Simulation summary

We ran r²SCAN on HSE06 geometries on the point defect Be<sub>Al</sub> in α-Al<sub>2</sub>O<sub>3</sub> (charge +2, spin 3/2, about C3 symmetry, nucleus: O with 4 Al at 1.87 to 2.03 Å, 2.47 Å from the atom with the most spin, mean of 3 alike) (remark: in a test radical the isotropic part was over 25% off the all-electron value) and found that its ¹⁷O hyperfine coupling (A<sub>xx</sub> + A<sub>yy</sub> + A<sub>zz</sub>)/3 is -8.73 MHz and its anisotropic ¹⁷O hyperfine coupling constant b (A∥ = a + 2b) is -9.11 MHz.
We ran rev-vdW-DF2 on the dissociation of adsorbed SiH<sub>3</sub>Cl into adsorbed SiH<sub>3</sub> and adsorbed Cl on the Si-terminated (011) surface of IrSi (b < a < c setting) precovered with 7.6 Si per nm² (A = 1.57 nm²) (remark: not checked against measurements; the surface itself rearranges) and found that its ΔE<sub>rxn</sub> (species adsorbed separately) is -0.91 eV.
When one H sitting in an O vacancy of amorphous Sn-Zn oxide having Sn:Zn = 2:1 (two H–Zn bonds (1.61 Å, 1.70 Å), first O neighbour of H at 2.63 Å, defect in the -1 charge state) is calculated with r²SCAN (remark: a learned potential made the glass; this method's wavenumbers just missed their lab check), the highest harmonic wavenumber of H is 1796 1/cm and the QTAIM charge of H is -0.43 e.
We ran r²SCAN+rVV10 on an N atom (in H5N2Si; bonded to 2 H and N; accepting an H bond from O, donating an H bond to O) of the adsorbed product of the step O-SiH3* + N2H4 → O-SiH2(NHNH2)* + H2 (earlier: SiH3(NiPr2) binds at O-H and loses NiPr2 as HNiPr2) on α-cristobalite SiO2(101) with 4.9 single silanols per nm² (coverage 0.61 per nm²) (remark: the product may have lower forms) and found that its min. N-H bond distance is 1.01 Å, its distance from N to its farthest bonded H neighbor is 1.02 Å, its bonded N–N distance is 1.43 Å, its H···A contact length of the accepted hydrogen bond (D = O) is 1.71 Å, its H···A contact length of the donated hydrogen bond (A = O) is 2.27 Å and its Δz above the uppermost heavy atom of the adsorbate-free surface is 1.6 Å.
When a vacancy of Al in rhombohedral LaAlO3 (space group R-3c) (net spin 1 μB at charge 0 and 0 μB at charge -1) is calculated with DD-r²SCAN (remark: the same atoms are lower as another defect; one charge is never the lowest (negative U); the carrier changes its orbital on the way; from an extrapolated curve; such barriers missed their lab check, and real ones can be far lower), the hole capture barrier E<sub>b</sub> (classical, CCD, initial charge state q = -1) is 0.00 eV.
When the gas-phase reaction SiH<sub>3</sub>N(CH<sub>3</sub>)<sub>2</sub> + PH<sub>3</sub> → PH<sub>2</sub>SiH<sub>3</sub> + HN(CH<sub>3</sub>)<sub>2</sub> is calculated with r²SCAN-D4//ωB97X-D3(BJ) (remark: the same calculation in ωB97M-V missed its lab check on activation energies), the H(TS) − H(separated reactants) at 298 K on the singlet (S = 0) surface is 117.2 kJ/mol.
We ran HSE on the point defect Rh<sub>Zr</sub> in baddeleyite (ZrO<sub>2</sub>) (charge +2, spin 3/2, about C1 symmetry, nucleus: O with 4 Zr at 2.16 to 2.32 Å, 4.81 Å from the atom with the most spin) (remark: a lower, rearranged state exists) and found that its smallest-magnitude principal value of the ¹⁷O hyperfine tensor is -0.32 MHz, its intermediate-magnitude principal value of the ¹⁷O hyperfine tensor is -0.43 MHz, its principal component of A(¹⁷O) with the largest absolute value is -4.82 MHz and its core spin-polarisation contribution to A<sub>iso</sub>(¹⁷O) is 1.13 MHz.
When the point defect Sc<sub>Nb</sub> in NbAl<sub>3</sub> (space group I4/mmm) is calculated with RPBE on r²SCAN geometries (remark: not checked against measurements), the solution energy of Sc relative to bulk Sc and bulk Nb is 0.54 eV.
We ran r²SCAN+rVV10 on the reaction Ga(dmae)3* → Ga vacancy + Ga(dmae)3(g) (dmae = 2-dimethylaminoethoxide) at a top Ga atom (originally bonded to 5 F) on GaF<sub>3</sub>(01-12) (5-fold-coordinated site) (cell area 2.01 nm²) (remark: not checked against measurements; a state may be metastable) and found that its desorption energy of the etching product is 6.65 eV.
When interstitial B diffusion in Ta<sub>2</sub>C (space group P-3m1) (along [001], the slowest diffusion direction) is calculated with RPBE + harmonic transition-state theory on rescaled r²SCAN geometries and vibrations (remark: not checked against measurements; one saddle of the network is mostly a move of host atoms, with an assumed prefactor; a lower path may have been missed), the log10 of the diffusion coefficient in m²/s at 100 °C is -54.6, the log10 of the diffusion coefficient in m²/s at 400 °C is -33.0, the log10 of the diffusion coefficient in m²/s at 800 °C is -23.1, the effective activation energy of diffusivity, −k<sub>B</sub> d(ln D)/d(1/T), at 400 °C is 3.57 eV and the common logarithm of the diffusion frequency factor D₀ in m²/s at 400 °C is -6.3.
We ran B3LYP-D4/C-PCM on the intermediate in the aqueous cleavage of the Ti-N bond of Ti(OH)3-NH2 (a cluster model of the oxidised surface of a nitride of Ti) by HCl (3 further explicit waters, etchant at 1 mol/L, its parts already together, a path on which the metal first binds the new group; at this point: with the bond whole and a new group other than water on the metal) and found that its r(Ti–N_leaving) is 2.185 Å, its length of the new Ti-Cl bond is 2.456 Å and its ∠(new ligand–central atom–leaving group) is 86 deg.
When a nearest-neighbor Y<sub>Al</sub>–N<sub>i</sub> pair in AlN (+1 charge state, S = 1, near-C1 symmetry) is calculated with HSE, the combined contribution of all aluminum atoms to the net spin magnetisation is 0.12 electrons, the combined contribution of all nitrogen atoms to the net spin magnetisation is 1.83 electrons and the combined contribution of all yttrium atoms to the net spin magnetisation is 0.05 electrons.
When the recoil ejection of SiHO from the surface of Si0.5Ge0.5(100)-(2×1), with one H on each dimer atom, then modified (added O: 1.6 per nm²) (kick along the outward normal to the group SiHO as a whole with ligands that it shared with its neighbours, which has 2 Si-Ge and 1 O-Si bonds to the surface and whose Si lies 1.36 Å below the highest atom, 1.22 nm² cell at 0 K) is calculated with HSE06 on r²SCAN geometries (remark: not checked against measurements), the unrelaxed removal energy of neutral SiHO (all atoms fixed) is 7.62 eV.
When a nearest-neighbor F<sub>O</sub>–La<sub>Zr</sub> pair in zircon (ZrSiO<sub>4</sub>) (charge +1, spin 1/2, about C1 symmetry, nucleus: F with 1 Si at 1.65 Å, 1 La at 2.41 Å and 1 Zr at 2.48 Å, part of the defect, 5.44 Å from the atom with the most spin) is calculated with HSE (remark: the defect's images may have set the spin's place; in a test radical the isotropic part was over 25% off the all-electron value), the ¹⁹F hyperfine A-tensor eigenvalue with the smallest absolute value is -0.45 MHz, the ¹⁹F principal hyperfine coupling constant (intermediate in magnitude) is -0.59 MHz, the largest-magnitude principal value of the ¹⁹F hyperfine tensor is 0.73 MHz and the core contribution to the ¹⁹F Fermi-contact hyperfine coupling is 0.01 MHz.
We ran PBEsol on HSE06 geometries on a nearest-neighbor Ga<sub>Ge</sub>–Ga<sub>Ge</sub> pair in rutile GeO<sub>2</sub> (charge 0, spin 1, about Cs symmetry, nucleus: O with 2 Ge at 1.86 to 1.87 Å and 1 Ga at 1.94 Å, 2.71 Å from the atom with the most spin, mean of 2 alike) (remark: not a gapped ground state in this method) and found that its ¹⁷O hyperfine coupling (A<sub>xx</sub> + A<sub>yy</sub> + A<sub>zz</sub>)/3 is -0.60 MHz, its anisotropic ¹⁷O hyperfine coupling constant b (A∥ = a + 2b) is -2.81 MHz, its ¹⁷O quadrupole coupling constant is 6.73 MHz and its spin density integrated over the atom's Voronoi cell is 0.042 electrons.
When an Al atom (in CH4AlO; bonded to O and C, and to 2 O of the surface) of the adsorbed product of the step O-AlMe2* + H2O → O-AlMe(OH)* + CH4 (earlier: AlMe3 monomer binds at O-H and loses Me as CH4) on amorphous HfO<sub>2</sub> surface at a coverage of 6.7 OH per nm² (adsorption density 0.84 nm⁻²) is calculated with r²SCAN ΔSCF on r²SCAN+rVV10 geometries (remark: its lab check passed, but had no case like this; one small patch, and a learned potential made the glass; its calibration, in a metal, may not carry over; the product may have lower forms), the Al 2p3/2 core-level binding energy (CLBE, from the surface's pre-adsorption vacuum level, aligned to one measured peak) is 78.29 eV.
We ran r²SCAN on a Zn atom (bonded to 5 O; 3.81 Å from the defect) at an O vacancy holding one H (charge +1; as H on metal; the missing O was bonded to 3 In; nearest metals In at 2.1 Å, In at 2.3 Å, In at 2.5 Å, Zn at 3.4 Å and In at 3.5 Å) in amorphous mixed oxide of indium, gallium and zinc in the atomic proportions 5:1:6 (remark: not checked against measurements; a learned potential made the glass; without the cell's charged background, about 0.2 eV higher per unit of positive charge; with the core hole its sign may differ) and found that its Zn 1s BE shift (initial state only) vs. mean Zn BE of the defect-free film is 0.12 eV and its initial-state Zn 1s core-level shift (CLS) from the same atom's binding energy in the pristine structure is 0.03 eV.
When the point defect Br<sub>N</sub> in hexagonal BN is calculated with DD-RSH-CAM (remark: a charge may not be stable), the lowest stable charge state is -3 e.
When Mo(N(CH<sub>3</sub>)<sub>2</sub>)4(ads) → Mo(CH<sub>3</sub>NCH<sub>2</sub>)(N(CH<sub>3</sub>)<sub>2</sub>)3(ads) + H(ads) on the Mo(110) surface precovered with 9.1 NH per nm² (A = 1.75 nm²) is calculated with harmonic transition-state theory on r²SCAN+rVV10//rev-vdW-DF2 (remark: the same calculation in rev-vdW-DF2 missed its lab check on clean surfaces' barriers; the layer rearranges into a higher form than its reference, and a lower one may exist; the layer has a lower arrangement that the search missed; may be too fast, as any rise to the separated fragments isn't counted), the log10 of the forward rate constant in s⁻¹ at 200 °C is 7.8, the log10 of the forward rate constant in s⁻¹ at 300 °C is 8.6 and the log10 of the forward rate constant in s⁻¹ at 400 °C is 9.2.
We ran LAK ΔSCF on r²SCAN geometries on an O atom (bonded to 2 Ta at 1.90 to 2.05 Å with an angle of 130°; 1.8 Å from the defect's centre; 3.2 Å into the amorphous Ta2O5 from the electrode's outer plane) at an O vacancy (1.9 Å into the amorphous Ta2O5 from the electrode's outer plane) in a stack of metal-insulator-metal stack (amorphous Ta<sub>2</sub>O<sub>5</sub>, TiN(001) electrodes, O excess of 5.2 atoms/nm²) (remark: atoms' shifts narrowly missed their lab check; one small model of the interface; a lower structure may be missing) and found that its ΔBE (O 1s, same atom, with defect minus without) is 0.58 eV.
When SrF<sub>2</sub> (space group Fm-3m) (C1 fluorite lattice, fully relaxed shear along [100] on the (001) plane) is calculated with RPBE (remark: the same calculation in r2SCAN missed its lab check; in r2SCAN an instability sets in before the peak), the τ<sub>ideal</sub> (true shear stress, first peak) is 6.33 GPa.
We ran HSE on a nearest-neighbor Ca<sub>Ga</sub>–F<sub>N</sub> pair in GaN (charge-state-specific ground-state geometry) (remark: not checked against measurements) and found that its defect relaxation volume in charge state -1 at E<sub>F</sub> = E<sub>VBM</sub> is 14.4 Å^3, its relaxation volume in charge state -1 with the Fermi level at the conduction band minimum is 8.3 Å^3, its ∂E^f/∂ε<sub>biax</sub>, (001) plane, tensile ε > 0, q = -1, E<sub>F</sub> = VBM is -166 meV/%, its dE_f/dε for uniaxial stress ∥ [100] (ε > 0 in tension, q = -1, E<sub>F</sub> = E<sub>VBM</sub>, min. over orientations) is -90 meV/% and its max. dE_f/dε over orientations (uniaxial stress ∥ [100], tensile ε > 0, q = -1, E<sub>F</sub> = E<sub>VBM</sub>) is -22 meV/%.
We ran TASK on r²SCAN geometries on AlP:Zn (F-43m, N_Zn = 7.6×10²⁰ cm⁻³, 3.12% of Al sites) (neutral dopants on a regular lattice, r2SCAN cell of the dopant-free crystal, SOC off) (remark: not checked against measurements) and found that its ΔE<sub>VBM</sub> (doped minus undoped, host cores aligned) is 0.137 eV, its unfolded spectral weight of the valence band maximum is 89 %, its Zn-projected weight of the valence-band edge is 4.3 %, its host-core-aligned shift of the conduction band minimum (CBM) with doping is 0.075 eV, its Bloch spectral weight of the CB edge is 99 % and its proportion of the CBM wavefunction residing on Zn is 1.2 %.
When Co(CO)<sub>3</sub>(NO)(ads) on CoSi<sub>2</sub>(111) (Si-term., 3.6 CO/nm² preadsorbed) (A = 1.12 nm²) is calculated with optB88-vdW//rev-vdW-DF2 (remark: the same calculation in rev-vdW-DF2 missed its lab check on clean surfaces; it binds differently on the clean surface), the change in adsorption energy relative to the clean surface (positive = weaker binding) is -0.17 eV.
When Bi 4-mer on clean Si(100) reconstructed p(2×2) with buckled dimers (putative global minimum, unreacted with the surface) is calculated with GGA-PBEsol (remark: the same calculation in r2SCAN+rVV10 missed its lab check), the per-atom dissociation energy of the supported cluster into isolated adatoms is 0.64 eV, the energy to remove one atom from the cluster as an isolated adatom is 0.70 eV, the E<sub>bind</sub> per atom, free-atom reference (positive = stable) is 3.52 eV and the E_2 + E_2 − E<sub>N</sub> (adsorbed clusters, N the total number of atoms) is -0.74 eV.
We ran rev-vdW-DF2 on a bilayer of GaSe-type GaInSe2 (Se-Ga-In-Se from the bottom) on SnSe2 midway between AbC AccA and AbC BaaB stacking (stacking notation starts at the bottom, capitals mark anions, common in-plane lattice imposed on the layers) (remark: not checked against measurements; sensitive to the choice of valence shells) and found that its energy relative to AbC AccA stacking is 19.30 meV per unit cell and its spacing of the atomic planes bounding the van der Waals gap is 3.205 Å.
When 3-atom Rh cluster on the Al(111) surface (putative ground state, reactive adsorption included) is calculated with GGA-PBEsol (remark: the same calculation in r2SCAN+rVV10 missed its lab check; it reacts with the surface, and a lower structure may well be missing), the per-atom dissociation energy of the supported cluster into isolated adatoms is 0.44 eV.
We ran optB88-vdW//rev-vdW-DF2 on CH<sub>2</sub>OH(ads) on Ru(10-15) at a preadsorbed DMBD coverage of 1.2 nm⁻² (1.69 nm² cell, dmbd: 2,3-dimethylbutadiene) (remark: the same calculation in rev-vdW-DF2 missed its lab check on clean surfaces) and found that its energy of formation from CH<sub>4</sub>(g), H<sub>2</sub>O(g) and H<sub>2</sub>(g) is 0.34 eV.
We ran r²SCAN on Mo migration by the vacancy mechanism in RuSi (space group Pm-3m) (on Ru's site, paired with a vacancy of Ru) (remark: not checked against measurements; an upper bound; activation energies built on it missed their lab check) and found that its activation energy for migration in three dimensions is 3.63 eV and its peak energy of the highest impurity–vacancy exchange step, measured from the most strongly bound impurity–vacancy pair is 3.51 eV.
When an In atom (neighbours O at 2.01, 2.12, 2.12, 2.27 and 2.31 Å; nearest metal Zn at 3.01 Å; 2.61 Å from the defect) at an O vacancy (charge +2; the missing O was bonded to 3 In and 1 Ga; nearest metals Ga at 2.3 Å, In at 2.6 Å, In at 2.6 Å, In at 2.6 Å and Zn at 2.7 Å) in amorphous mixed oxide of indium, gallium and zinc in the atomic proportions 4:1:1 is calculated with HSE06 ΔSCF on r²SCAN geometries (remark: not checked against measurements; a learned potential made the glass; without the cell's charged background, about 0.2 eV higher per unit of positive charge), the In 3d core-level binding energy shift relative to the In average in the defect-free film is 0.66 eV.
We ran HISS on a gallium vacancy near the interface of SiO<sub>2</sub> with the two polar faces of GaN (d = 5.9 Å into GaN from interface 1, the (0001) (Ga-polar) face of GaN against SiO<sub>2</sub>, 4-fold N coordination, Fermi level at the GaN valence-band maximum, vs. α-Ga) (remark: one site in one model; a broken-symmetry spin state; a hybrid's energy for a metal is a doubtful reference; not checked against measurements) and found that its formation energy (q = +1) is 6.74 eV.
We ran RPBE on O vacancy near the amorphous SiO<sub>2</sub>/amorphous InGaZnO<sub>4</sub> interface (model 2) (0.5 Å into the amorphous InGaZnO4 from interface 2, total charge 0, reaction: the O vacancy + H2 → 2 H on its cations) (remark: one path at one site in one model; not checked against measurements) and found that its E<sub>IS</sub> relative to neutral site + H<sub>2</sub>(g) is 0.71 eV, its energy at the top of the minimum-energy path relative to the unreacted neutral site and isolated H<sub>2</sub> is 2.00 eV and its energy of the final state with respect to the neutral site plus free H<sub>2</sub> is -0.18 eV.